Computed values

CoGa4N5 (space group P3m1) was studied in DFT (r2SCAN), where its shear elastic modulus equals 99 GPa and its modulus of elasticity in tension equals 253 GPa.
Within r2SCAN+D4, CuTe (space group P4/nmm) is found to have a crystallographic density Dx of 6.97 g cm⁻³ and an electronic density of states at the Fermi level N(EF) of 0.51 per eV per atom. Experimentally, CuTe (orthorhombic, Pmmn) has a density of 7.09 g/cm³ (298 K).
Y8ZnHf7N16 (space group R-3m) was studied in r2SCAN, for the best-conducting or the mean polarisation, where its lowest plasmon excitation energy (polarization-averaged or polarized along the best-conducting direction) equals 2.20 eV.
Within r2SCAN with the coupling to phonons, Na4B5C5 (space group Cm) is found to have an electronic specific heat coefficient γ calculated with r2SCAN of 13.62 mJ/(mol K²).
The (301) facet of Zr2N (space group P42/mnm) was studied in DFT (PBEsol), where its surface energy equals 2.32 J m-2.
Na3GaF6 (space group Ia-3) was studied in hybrid DFT (HSE06), where its calculated band gap equals 8.00 eV.
Li2ZnIn4Se4S2 (space group P-3m1) was studied in hybrid DFT (HSE06), where its calculated band gap equals 1.62 eV.
Within DFT (r2SCAN), Ru2ZrSi (space group Fm-3m) (temperature: 300) is found to have a r2SCAN BTE lattice thermal conductivity along c at 300 K of 16.15 W m⁻¹ K⁻¹.